Simulation summary

## BiOBr(001)/cubic ZnS(110) heterojunction
r2SCAN+rVV10 with HSE06 band edges results
VBO (film relative to the substrate): -1.01 eV
CBO (film relative to the substrate): -1.62 eV

## Ba2SnO4(001)/RuSb2(101) heterojunction
r2SCAN+rVV10 with HSE06 band edges results
VBO (film relative to the substrate): -2.57 eV
CBO (film relative to the substrate): 1.33 eV

## 1L-PtSe2 in contact with NbS2
r2SCAN+rVV10 results
unrelaxed interfacial cleavage energy: 0.311 J m⁻²
equilibrium interlayer distance deq: 3.19 angstrom
WF of the contact: 6.31 eV
vacuum level shift on adding the 2D layer: -0.601 eV

## Tl on amorphous HfSiO4
r2SCAN results
remark: a learned potential made the glass
work function Φ of the detached electrode: 3.49 eV
work of separation with slabs frozen at the interface geometry: 0.185 J m⁻²